[r²SCAN+rVV10] La-Cu-Ga compound LaCuGa in Pnma, no. 62: density = 7.37 g/cm3, formation energy with respect to competing phases = -2 meV/atom, cohesive energy = 4.30 eV per atom, electronic density of states at the Fermi level N(E_F) = 0.57 per eV per atom
[PBE] Mg₂TiB₄O in R3̄m, no. 166: density = 3.46 g/cm3, formation energy with respect to competing phases = 55 meV/atom, cohesive energy = 5.61 eV per atom, electronic density of states at the Fermi level N(E_F) = 0.16 per eV per atom